According to DFT (r2SCAN), MgZn4Se2Te3 (R3m) (+1% uniaxial strain along [1-100]) has a cell volume per atom of 27.2 A^3/atom. At the DFT (PBEsol) level, PNO (P3$_{2}$) shows a cell volume per atom of 11.3 A^3/atom. At the DFT (PBEsol) level, GaAl$_{2}$ScN$_{4}$ (Pmm2) shows a min. optical phonon freq. at Γ (imag. as negative) of 149.3 cm^-1, a one-third of the trace of the high-frequency dielectric tensor of 5.663 and a zero-frequency electronic refractive index (directional average) of 2.380. At the hybrid DFT (HSE06) level, TiVSi (I4/mmm) (remark: without LO-TO splitting) shows a highest optical phonon frequency at Γ of 435 cm^-1. At the HSE12 level, Tl$_{2}$HgCdCl$_{2}$ (P-4m2) shows a calculated band gap of 0.00 eV. According to hybrid DFT (HSE06), ordered In$_{0.2}$Ga$_{0.8}$P (I-4m2) has a calculated direct band gap of 2.168 eV. According to MACE-MPA-0+D3(BJ) (machine-learned potential), Ba3In4O9 (R3) has a cell volume per atom of 15.8 A^3/atom. According to DFT (PBEsol), SnAgCsCl$_{6}$ (P312) (+6.75% shear strain between [11-20] and [1-100]) has a calculated direct band gap of 1.696 eV. At the r2SCAN-L level, TaS (P-6m2) shows a density of states within about 0.2 eV of the Fermi energy of 0.626 states/eV per atom and an avg. Fermi velocity v$_{F}$ of 6.241 10⁵ m/s. At the DFT (r2SCAN) level, NiSrSeO$_{6}$ (P312) (at 6 GPa) shows a min. optical phonon freq. at Γ (imag. as negative) of 142.2 cm^-1, a one-third of the trace of the high-frequency dielectric tensor of 4.997 and a zero-frequency electronic refractive index (directional average) of 2.235. At the vdW-DF3-opt2 level, ordered InAs$_{0.8}$Sb$_{0.2}$ (Imm2) shows a calculated band gap of 0.00 eV. At the PET-OMAD-S (machine-learned potential) level, Al$_{2}$Ag$_{3}$Cu$_{3}$ (P-62m) shows a G$_{H}$ of 51.61 GPa, a Young's modulus (Voigt–Reuss–Hill average) of 134.9 GPa, a second-order elastic constant C$_{11}$ of 186.7 GPa, a second-order elastic constant C$_{12}$ of 83.93 GPa, a second-order elastic constant C$_{13}$ of 78.23 GPa and a second-order elastic constant C$_{33}$ of 197.3 GPa.